formula; system; method; remark; result
reaction Ru(acac)2(CO)2* + H* → Ru(acac)(CO)2* + Hacac* on Al-terminated RuAl(100) precovered with 11.2 H per nm²; 1.61 nm² cell, Hacac: acetylacetone (enol), acac: acetylacetonate; rev-vdW-DF2; "this method missed its lab check on clean surfaces' barriers; the barrier may be too low, as DFT didn't follow the whole path; DFT didn't follow the whole path"; activation barrier from the separately adsorbed reactants 2.21 eV
SiCl4(ad) → SiCl3(ad) + Cl(ad) on Co/Si-terminated CoSi(100) precovered with 20.5 × 10¹⁴ Co atoms/cm²; in-plane cell area 1.17 nm²; RPBE//rev-vdW-DF2; further bonds break past the saddle; "energy of the transition state relative to the gas-phase reactant 1.02 eV; energy of the transition state less that on the clean surface, both relative to the gas -0.05 eV"